DFT results

ordered W0.75Mo0.25S2 (P-6m2), T = 300 K by r²SCAN+rVV10 -> v_median of heat carriers along the axis of largest κ 2.7 km/s, median τph (heat carriers, highest-κ direction) 81 ps
ScP2S6 (R3), T = 300 K by r²SCAN+rVV10 -> v_median of heat carriers along the axis of largest κ 1.9 km/s, median τph (heat carriers, highest-κ direction) 12 ps
Nd2Ti2O5S2 (I4/mmm), T = 300 K by DFT (r2SCAN) -> v_median of heat carriers along the axis of largest κ 2.7 km/s, median τph (heat carriers, highest-κ direction) 4.3 ps
CdSb2O6 (P-31m), T = 300 K by DFT (r2SCAN) -> v_median of heat carriers along the axis of largest κ 2.3 km/s, median τph (heat carriers, highest-κ direction) 15 ps
Pt2Si (I4/mmm), at 300 K by DFT (r2SCAN) -> median speed of the phonons responsible for heat conduction along the hardest heat-flow direction 1.4 km/s, median heat-carrier lifetime in the least thermally conductive direction 10 ps
Pt2CrSe6 (C2/m), T = 600 K by r²SCAN+rVV10 -> median speed of the phonons responsible for heat conduction along the hardest heat-flow direction 0.90 km/s, median heat-carrier lifetime in the least thermally conductive direction 17 ps
paramontroseite VO2, T = 300 K by r²SCAN+U -> median speed of the phonons responsible for heat conduction along the hardest heat-flow direction 2.8 km/s, median heat-carrier lifetime in the least thermally conductive direction 21 ps
BiScTe3 (R3m), at 600 K by r²SCAN+rVV10 -> v_median of heat carriers along the axis of largest κ 1.1 km/s, median τph (heat carriers, highest-κ direction) 9.1 ps
LaPS (Pnma), at 600 K by DFT (r2SCAN) -> v_median of heat carriers along the axis of largest κ 2.0 km/s, median τph (heat carriers, highest-κ direction) 5.4 ps
Ga2Al2GeO8 (C2/m), T = 600 K by DFT (r2SCAN) -> v_median of heat carriers along the axis of largest κ 3.2 km/s, median τph (heat carriers, highest-κ direction) 4.3 ps
PdSiSeS2 (C2/m), T = 600 K by r²SCAN+rVV10 -> v_median of heat carriers along the axis of largest κ 2.7 km/s, median τph (heat carriers, highest-κ direction) 7.7 ps
MgSnTeO6 (P-31c), T = 300 K by DFT (r2SCAN) -> median speed of the phonons responsible for heat conduction along the hardest heat-flow direction 2.0 km/s, median heat-carrier lifetime in the least thermally conductive direction 11 ps
BaAu2SiSe3S (P1), T = 300 K by r²SCAN+rVV10 -> median speed of the phonons responsible for heat conduction along the hardest heat-flow direction 0.79 km/s, median heat-carrier lifetime in the least thermally conductive direction 10 ps
Mn2Pd3O8 (C2/m), at 600 K by r²SCAN+U -> median speed of the phonons responsible for heat conduction along the hardest heat-flow direction 2.8 km/s, median heat-carrier lifetime in the least thermally conductive direction 12 ps
β-ZnMoO4, T = 600 K by DFT (r2SCAN) -> v_median of heat carriers along the axis of largest κ 2.5 km/s, median τph (heat carriers, highest-κ direction) 0.82 ps
TiOBr (Pmmn), T = 300 K by r²SCAN+U+rVV10 -> median speed of the phonons responsible for heat conduction along the hardest heat-flow direction 1.5 km/s, median heat-carrier lifetime in the least thermally conductive direction 58 ps
NaNiIO6 (P312), at 300 K by DFT (r2SCAN) -> median speed of the phonons responsible for heat conduction along the hardest heat-flow direction 1.4 km/s, median heat-carrier lifetime in the least thermally conductive direction 13 ps
ordered Hg0.2Cd0.8S (R3m), T = 300 K by r²SCAN+rVV10 -> v_median of heat carriers along the axis of largest κ 1.1 km/s, median τph (heat carriers, highest-κ direction) 8.3 ps
SrCaZnSbP (Cmc21), T = 600 K by r²SCAN+rVV10 -> v_median of heat carriers along the axis of largest κ 1.5 km/s, median τph (heat carriers, highest-κ direction) 3.4 ps
Cs2Ni3S4 (P63/mmc), at 300 K by r²SCAN+rVV10 -> median speed of the phonons responsible for heat conduction along the hardest heat-flow direction 1.5 km/s, median heat-carrier lifetime in the least thermally conductive direction 14 ps
Ca2MnGaS5 (Cmc21), T = 600 K by DFT (r2SCAN) -> v_median of heat carriers along the axis of largest κ 1.9 km/s, median τph (heat carriers, highest-κ direction) 1.7 ps
CsAgF3 (I4/mcm), T = 300 K by DFT (r2SCAN) -> median speed of the phonons responsible for heat conduction along the hardest heat-flow direction 1.2 km/s, median heat-carrier lifetime in the least thermally conductive direction 4.8 ps
MgSbAsO6 (P-31c), at 600 K by DFT (r2SCAN) -> median speed of the phonons responsible for heat conduction along the hardest heat-flow direction 2.1 km/s, median heat-carrier lifetime in the least thermally conductive direction 5.4 ps
Sr2NCl (R-3m), T = 300 K by DFT (r2SCAN) -> median speed of the phonons responsible for heat conduction along the hardest heat-flow direction 1.8 km/s, median heat-carrier lifetime in the least thermally conductive direction 9.6 ps